Formula & Space group & Case & Method & Distance between Ta and its closest neighboring atom at the core [Å] & Loewdin partial charge of the tantalum atom at the dislocation core [e] & Core-centre distance of the minimum-energy site [Å] & Excess Voronoi volume of its most stable site in the clean dislocation core [%] \\
\hline
Rh & Fm-3m & Ta on Rh's site at the 1/2⟨110⟩ edge dislocation, Burgers vector 1/2⟨110⟩, line along ⟨112⟩, glide plane (111), one defect per 9.3 Å of line & PBEsol & 2.63 & 0.26 & 4.3 & 4.8 \\